Calculated properties

r2SCAN+rVV10 run on free-standing (0001)-cut membrane of corundum-structured Al2O3 (R-3c) comprising 7 cationic layers, indexed on a 4.8 × 4.8 × 13.0 Å cell, 2×2 cell, bare, doped with 1 Y for Al per 78 Å² cell, dopants in the outermost cation layer (remark: not checked against measurements) finished: solution energy (taking up bixbyite Y2O3 and giving off corundum) = 0.554 eV per Y, dopant-induced shift in the vacuum-level step ΔE_vac (dopant side minus far side) = -1.36 eV
PBEsol on r2SCAN+rVV10 geometries run on t-HfO2 (101) slab in vacuum (P42/nmc, 6 cation layers), indexed on a 3.6 × 3.6 × 5.2 Å cell, 1×2 cell, bare, doped with 2 Y for Hf and 1 O vacancy per 89 Å² cell, dopants in the second cation layer (remark: not checked against measurements; the doped film is only metastable) finished: energy to dissolve bixbyite Y2O3 in the host and precipitate monoclinic HfO2 = -0.754 eV per Y, dopant-induced shift in the vacuum-level step ΔE_vac (dopant side minus far side) = -0.34 eV